an extra Na atom in amorphous WO3, Fermi level at mid-gap
functional: DFT (r2SCAN)
remark: not checked against measurements; a learned potential made the glass
thermodynamically stable charge state: 1 e

GaAs (F-43m), Zn interstitial at the As-core 30° Shockley partial dislocation, Burgers vector 1/6⟨112⟩, line along ⟨110⟩, glide plane (111), core structure: glide set, with its core atoms paired along the line, one defect per 16.0 Å of line
functional: HSE06 on r²SCAN geometries
remark: not checked against measurements
stable q (core site, EF − EV = Eg/2): 0.00 e
ground-state charge of the defect in bulk material away from the dislocation, EF at the middle of the band gap: 2 e
ε(+2/0) − E_VBM in the bulk: 0.78 eV

Si (Fd-3m), bismuth replacing silicon at the Shockley partial of 90° character, Burgers vector 1/6⟨112⟩, line along ⟨110⟩, glide plane (111), core structure: glide set, with the double-period reconstruction, one defect per 15.4 Å of line
functional: HSE06 on r²SCAN geometries
remark: not checked against measurements
stable q (core site, EF − EV = Eg/2): 1 e
ground-state charge of the defect in bulk material away from the dislocation, EF at the middle of the band gap: 1 e

interstitial Ca in organosilicate glass (SiCOH), CH3/Si = 1/3, EF halfway between the valence and conduction band edges
functional: PBEsol on r²SCAN geometries
remark: not checked against measurements; the glass is a bond-switching model
thermodynamically stable charge state: 2 e

excess Ru atom dissolved in methylated organosilicate (SiCOH), one –CH3 per Si, EF halfway between the valence and conduction band edges
functional: PBEsol on r²SCAN geometries
remark: not checked against measurements; the glass is a bond-switching model; a higher charge may be more stable
thermodynamically stable charge state: 0.00 e

Cu_i in amorphous ZnSnO3, EF halfway between the valence and conduction band edges
functional: DD-PBE0 on r²SCAN geometries
remark: not checked against measurements; a learned potential made the glass
thermodynamically stable charge state: 2 e

an extra Ga atom in amorphous In2O3, Fermi level at mid-gap
functional: r²SCAN+rVV10 on r²SCAN geometries
remark: not checked against measurements; a learned potential made the glass
thermodynamically stable charge state: 3 e

GaN (P63mc), S substituting for N at an a-type threading edge dislocation (TED), Burgers vector 1/3⟨11-20⟩, line along [0001], glide plane (1-100), core structure: 5/7 ring, one defect per 10.4 Å of line
functional: HSE06 on r²SCAN geometries
remark: not checked against measurements
most stable charge state at the dislocation core with the Fermi level 51% of the way up the gap: 1 e
stable q (bulk site, EF 51% of the way from VBM to CBM): 1 e
charge transition level ε(+1/-1) at the dislocation core, relative to the bulk VBM: 2.66 eV

Cu_i in amorphous SrTiO3, EF halfway between the valence and conduction band edges
functional: r²SCAN+rVV10 on r²SCAN geometries
remark: not checked against measurements; a learned potential made the glass
thermodynamically stable charge state: 1 e

an extra K atom in hydrogenated amorphous silicon carbide (SiC:H) with 42% H, Fermi level at mid-gap
functional: r²SCAN+rVV10 on r²SCAN geometries
remark: not checked against measurements; the glass is a bond-switching model
thermodynamically stable charge state: 1 e

isolated Cu atom dissolved in a-SiOₓ of composition x = 1.5, EF halfway between the valence and conduction band edges
functional: DD-PBE0 on r²SCAN geometries
remark: not checked against measurements; the glass is a bond-switching model
thermodynamically stable charge state: 1 e

SiC (P63mc), B_C at a 90° C-core Shockley partial on the (0001) basal plane, 4H polytype, Burgers vector 1/3⟨1-100⟩, line along ⟨11-20⟩, glide plane (0001), core structure: glide set, with the double-period reconstruction, one defect per 12.3 Å of line
functional: HSE06 on r²SCAN geometries
remark: not checked against measurements
stable q (core site, EF − EV = Eg/2): -1 e
ground-state charge of the defect in bulk material away from the dislocation, EF at the middle of the band gap: -1 e
charge transition level ε(+1/0) at the dislocation core, relative to the bulk VBM: 1.06 eV
charge transition level ε(0/-1) at the dislocation core, relative to the bulk VBM: 1.36 eV
ε(+1/0) − E_VBM in the bulk: 0.01 eV
ε(0/-1) − E_VBM in the bulk: 0.59 eV